r²SCAN gives Ga₂InRhSc₄(11-20) surface [R-3m] (9.5-Å-thick slab) a surface energy γ of 1.1 J m-2.